Calculated properties

We ran r²SCAN on monoclinic Pb3Sn3Se2Te4 (C2/m, No. 12) (+3% biaxial strain in the (010) plane) and found that its lowest Γ-point phonon frequency excluding acoustic modes (imaginary reported as negative) is -50.89 cm^-1.

When V4WRu (Cmmm) is calculated with HSEsol, the lowest Γ-point phonon frequency excluding acoustic modes (imaginary reported as negative) is 183.2 cm^-1.

When tetragonal CaZnSi (P4/nmm, No. 129) is calculated with LDA, the lowest Γ-point phonon frequency excluding acoustic modes (imaginary reported as negative) is 114.7 cm^-1.

When monoclinic RbCdIrBr4Cl2 (C2, No. 5) (+1.2% biaxial strain in the (100) plane) is calculated with GGA-PBEsol, the lowest Γ-point phonon frequency excluding acoustic modes (imaginary reported as negative) is 32.66 cm^-1, the average high-frequency dielectric constant is 3.565 and the static refractive index n(0) averaged over directions is 1.888.